First-principles data

Formula; Symmetry; Theory; ΔEf [eV per atom]
Ga1 Hf1 Pd1; P-62c; r2SCAN; -0.7
As2 S4 Sn3 Te2; R-3m; r²SCAN+rVV10; -0.3
Tutton salt Rb2Mn(SeO4)2·6H2O; -; r²SCAN+U; -1.3
Ce1 O8 P2 Yb1; C2; r²SCAN+U; -3.2
Au2 C3 N3 Sc8; P-3m1; r2SCAN; -1.1
In1 Pt3 Sb2; Cmcm; r2SCAN; -0.5
Ag2 Bi1 Sn1 Te4; P2/m; r²SCAN+rVV10; -0.2
B1 Na1 O3 Ra1; C2/m; r2SCAN; -2.7
K1 Na1 Pu1 Se3; P2_1/m; r²SCAN+rVV10; -1.5
Sc4RhPt5; C2/m; r2SCAN; -1.2
As1 H1 Li2 Sr1; Cmcm; r2SCAN; -0.9
Ge2 Ir3; Cmcm; r2SCAN; -0.2
C16H16ClNO3S; P2_1; r²SCAN+rVV10; -0.2
Ba2 Cu1; I4/mmm; r²SCAN+rVV10; 0.0
Be2 H6 Zn1; Ibam; r2SCAN; 0.0
Ba1 O4 Sn1 Sr1; Cmcm; r2SCAN; -2.6